Computed values

crystal  system  method  remark  shortest bond length Mo-Mo [Å]  longest bond length Mo-Mo [Å]  bond length Mo-Ga (to the adsorbate) [Å]
clean Mo(110) surface  surface Mo atom (bonded to 10 Mo, and to Ga of the adsorbate; 0.1 Å above the adsorbate-free surface's top heavy atom; one of 3 alike) beside reacted GaCl3 (split into Ga (on Mo) and 3 × Cl (on Mo)), coverage 0.89 per nm²  r²SCAN+rVV10  other products may be lower  2.67  3.18  2.98